First-principles data

1. baddeleyite (zirconia), Li substituting for Zr, charge -2, spin 1/2, about C1 symmetry, nucleus: Zr with 7 O at 2.05 to 2.25 Å, 2.23 Å from the atom with the most spin: r2SCAN on HSE06 geometries (remark: this charge is never the stable one; the isotropic part is numerically unsure by about 3 MHz; the isotropic part lacks core polarization; in a test radical the isotropic part was over 25% off the all-electron value) isotropic ⁹¹Zr hyperfine coupling a 10.8 MHz